DFT results

| Formula | Space group | System | Method | Remark | Result |
|---|---|---|---|---|---|
| dimerized Si0.5Ge0.5(100) with OH at the Si end and H at the Ge end of each dimer, on alternating sides of the row | - | etch step (*Ge)2(*GeH)Si(OH) + HF(g) → (*Ge)2SiF(OH) + *GeH2 (HF breaking the Si-Ge dimer bond), at the Si that starts bonded to O at 1.66, Ge at 2.39, Ge at 2.39 and Ge at 2.46 Å, whose 2.46 Å bond breaks, 1.22 nm² cell | rev-vdW-DF2//r2SCAN+rVV10 | not checked against measurements; one random arrangement of the alloy | adsorption energy before reaction (negative if bound) -0.63 eV; reaction energy (from the separated reactants to the product) -1.28 eV |
| amorphous ternary oxide containing indium and gallium in a mole ratio of 1 to 2 | - | Ga atom (bonded to 4 O; 3.72 Å from the defect) at an O vacancy holding two H (charge +2; as one H on metal and a hydroxyl; the missing O was bonded to 3 Ga; nearest metals Ga at 2.0 Å, Ga at 2.1 Å, Ga at 2.3 Å, Ga at 2.8 Å and Ga at 3.1 Å) | HSE06 on r2SCAN geometries | such values missed their lab check; a learned potential made the glass | quadrupole coupling C_Q of ⁷¹Ga -27.6 MHz |
| the product complex of the gas-phase ligand exchange BH(CH3)2 + AlH3 → BH2CH3 + AlH2(CH3) | - | singlet | ωB97M-V//ωB97X-D3(BJ) | not checked against measurements | enthalpy at 298 K relative to the separated reactants -128.4 kJ/mol |
| 4H-silicon carbide | - | magnesium-fluorine pair (MgSi–FC), 4H polytype, charge +1, on the Si site with 4 C at 1.88 to 1.89 Å and the C site with 4 Si at 1.88 to 1.90 Å, atom: F with 3 Si at 1.88 to 2.31 Å and 1 Mg at 2.06 Å, part of the defect | PBEsol ΔSCF on r2SCAN geometries | such values missed their lab check, which had only other elements | core-level F 1s binding-energy shift (relative to F on C's site at charge +1) 0.32 eV |
| amorphous Ga-Zn oxide (Ga:Zn = 1:2) | - | O atom (bonded to 1 Ga and 2 Zn; 3.64 Å from the defect) at an O vacancy (charge +2; the missing O was bonded to 1 Ga and 2 Zn; nearest metals Ga at 1.9 Å, Zn at 2.6 Å, Zn at 3.0 Å, Ga at 3.0 Å and Zn at 3.6 Å) | HSE06 on r2SCAN geometries | such values missed their lab check; a learned potential made the glass | quadrupole coupling C_Q of ¹⁷O 5.19 MHz |
| a single W adatom on Cu(100) with Co in a quarter of its top layer | - | - | PBEsol | a lower site may have been missed; the adatom is metastable, as it's lower once it enters or rearranges the surface; functionals disagree on its spin; the added element's arrangement is assumed | energy change on exchange with a surface atom -0.737 eV |
| wurtzite GaN | P63mc | Sc on Ga's site next to interstitial N, charge +1, spin 1, about Cs symmetry, nucleus: Ga with 4 N at 1.92 to 1.96 Å, 4.51 Å from the atom with the most spin, mean of 2 alike | DD-PBE0 on HSE06 geometries | the isotropic part lacks core polarization | isotropic ⁶⁹Ga hyperfine coupling a 6.60 MHz; axial ⁶⁹Ga hyperfine coupling b (A∥ = a + 2b) 0.98 MHz |
| reaction PtF6(g) + 3 Zn(C2H5)2(g) → Pt(s) + 3 Zn(g) + 6 C2H4(g) + 6 HF(g) | - | - | rev-vdW-DF2 | this method missed its lab check, putting depositions too far uphill | electronic reaction energy -2.38 eV; reaction free energy with each gas at 1 bar (200 °C) -9.71 eV; reaction free energy with each gas at 1 bar (300 °C) -11.13 eV; reaction free energy with each gas at 1 bar (400 °C) -12.55 eV |
| an O vacancy near the interface of Al2SiO5 on GaN(0001) | - | 3.3 Å into the amorphous Al2SiO5 from interface 2, the N face, (000-1), of GaN against Al2SiO5, at a site bonded to 1 Al + 1 Si | TASK | one site in one model; a nearby site is lower; a lower state of another sort isn't counted; includes a wider rearrangement of the stack; a lower structure may be missing; the same calculation in HSE06 missed its lab check | transition level above valence band of GaN (+2/0) 2.21 eV |
| hydroxylated α-Al2O3(0001) surface with 15.3 bridging OH groups per nm² | - | band of the Si-N stretch of N bonded to two C and Si (one mode per cell) at the reacting site before the step O-H* + O-SiMe2(NMe2)* → (O)2SiMe2* + HNMe2 (earlier: SiMe2(NMe2)2 binds at O-H and loses NMe2 as HNMe2), 1.4 nm² cell | PBEsol | such values missed their lab check in r2SCAN+rVV10; less sure, as it couples to atoms that were held | harmonic wavenumber 601 cm-1 |
| intermediate of the gas-phase ligand exchange Ti(N(CH3)2)2Cl2 + SiH2Cl2 → Ti(N(CH3)2)Cl3 + SiH2ClN(CH3)2 | - | singlet, with both the old and the new bonds | r2SCAN-D4//ωB97X-D3(BJ) | not checked against measurements | enthalpy at 298 K relative to the separated reactants 5.2 kJ/mol |
| OH-terminated α-cristobalite SiO2(101) with 4.9 single Si-OH groups per nm² | - | band of the rock of CH3 bonded to N (mixed with the antisymmetric deformation of CH3 bonded to N; the highest in wavenumber of 3 such; 2 modes per cell) at the reacting site after the step O-Mo(NMe2)3* → O-MoH(NMe2)2* + MeN=CH2 (earlier: Mo(NMe2)4 binds at O-H and loses NMe2 as HNMe2), 1.6 nm² cell | PBEsol | such values missed their lab check in r2SCAN+rVV10; the product may have lower forms | harmonic wavenumber (intensity-weighted mean) 1236 cm-1 |
| C-type scandium oxide | - | silicon on the oxygen site (SiO) | DD-RSH-CAM | the host's gap may be too wide | transition level above valence band (+4/+3) 4.61 eV; transition level below conduction band (+4/+3) 2.67 eV; transition level above valence band (+3/0) 4.80 eV; transition level below conduction band (+3/0) 2.48 eV |
| amorphous ternary oxide containing indium and zinc in a mole ratio of 1 to 5 | - | O atom (bonded to 1 In and 3 Zn; 2.87 Å from the defect) at an O vacancy with one H 2.2 Å away (charge -1; as H on metal; the missing O was bonded to 4 Zn; the metals nearest to the vacant site are Zn at 1.6 Å, Zn at 1.6 Å, Zn at 1.9 Å, Zn at 2.3 Å and Zn at 3.4 Å) | HSE06 on r2SCAN geometries | such values missed their lab check; a learned potential made the glass; it may ionize in a larger cell; metals trap two of the electrons, and in HSE06 such forms are almost never as stable as charge +1 | quadrupole coupling C_Q of ¹⁷O 3.09 MHz |
| B3 aluminum arsenide | - | beryllium-beryllium pair (BeAl–BeAl), in its lowest form at each charge | HSEsol | not checked against measurements | transition level above valence band (0/-1) 0.28 eV; pressure coefficient of the transition level's height above the valence band (0/-1) -49 meV/GPa; pressure coefficient of the transition level's depth below the conduction band (0/-1) 29 meV/GPa |
| bare Ta(110) substrate | - | ordered monolayer of the carboxylic acid C7HF5O2 (R-COOH → RCOO* + ½ H2, R = pentafluorophenyl), 3.26 molecules per nm², 2 per cell | r2SCAN+rVV10 on rev-vdW-DF2 geometries | not checked against measurements | work function of the uncoated surface 4.99 eV |
| amorphous mixed oxide of indium, gallium and zinc in the atomic proportions 1:1:2 | - | Zn atom (bonded to 4 O; 3.58 Å from the defect) at interstitial H (charge -1; as H on metal; nearest metals Zn at 1.6 Å, Ga at 1.8 Å, Zn at 2.9 Å, Ga at 3.0 Å and Ga at 3.3 Å) | r2SCAN | not checked against measurements; a learned potential made the glass; usually not the lowest form at this charge; includes a lasting rearrangement of the glass; without the cell's charged background, about 0.2 eV higher per unit of positive charge; with the core hole its sign may differ | initial-state Zn 1s binding-energy shift (relative to its element's mean in the defect-free film) 0.05 eV; initial-state Zn 1s binding-energy shift (relative to the same atom without the defect) -0.35 eV |
| tungsten | Im-3m | atomic fluorine adsorbed on the (110) surface, unreconstructed, with the step along [1-11], on the vicinal (5 4 -1) surface with terraces 11.6 Å wide, one F per 8.2 Å of step, with F in the terrace's middle, bonded to 3 W of the terrace | PBEsol | converged only to about 0.04 eV | change in the work function from the clean surface's -0.02 eV |
| clean α-Fe2O3(01-12) | - | reaction Fe* + Hhfac(g) → Fe(hfac)* + H* (on O) at a top Fe atom (originally bonded to 5 O), 1.35 nm² cell | HSE06-D3(BJ)//r2SCAN+rVV10 | not checked against measurements | reaction energy of the ligand's uptake -2.29 eV |
| Ta2AlC | P6_3/mmc | manganese diffusion via vacancies, on Al's site, paired with a vacancy of Al | r2SCAN | this method missed its lab check; diffusion in real samples may be far faster | activation energy of diffusion with equilibrium vacancies (against bulk Al) 3.95 eV |
| clean amorphous InGaZnO4 surface | - | reaction SiCl4 → SiCl3* + Cl* (dissociative adsorption), 1.16 nm² cell | transition-state theory on HSE06-D3(BJ)//r2SCAN+rVV10 | r2SCAN+rVV10 missed its lab check on barriers; one patch of a glass that a learned potential made | log10 of the rate constant of crossing the barrier in s⁻¹ (from the adsorbed state, 100 °C) 8.6; log10 of the rate constant of crossing the barrier in s⁻¹ (from the adsorbed state, 200 °C) 9.4; log10 of the rate constant of crossing the barrier in s⁻¹ (from the adsorbed state, 300 °C) 9.8; log10 of the rate constant of crossing the barrier in s⁻¹ (from the adsorbed state, 400 °C) 10.2 |
| initially clean Ru(10-10) after adsorption of 13.1 Br atoms per nm² | - | reaction HBr(g) → Br(surface) + 1/2 H2(g), 0.92 nm² cell | r2SCAN+rVV10 | this method missed its lab check; a rebuilt layer, which a real surface needn't reach; r2SCAN+rVV10's magnetism here may be an artefact | mean reaction energy (from zero up to this coverage) -1.13 eV |
| gas-phase dissociative ionization e⁻ + Y(NMe2)2(OH) → Y(NMe2)2⁺ + OH + 2 e⁻ | - | - | r2SCAN-D4//ωB97X-D3(BJ) | not checked against measurements | thermochemical threshold energy at 0 K 10.33 eV |
| the reaction HCOOH* → CHOH* + O* on Mo(110) precovered with 1.7 C6H6 per nm² | - | 1.75 nm² cell | optB88-vdW//rev-vdW-DF2 | the same calculation in rev-vdW-DF2 missed its lab check on clean surfaces' barriers; the barrier may be too high, as the path starts above the reactants' lowest state | activation barrier from the adsorbed reactant 0.47 eV; reverse activation barrier from the separately adsorbed products 1.49 eV |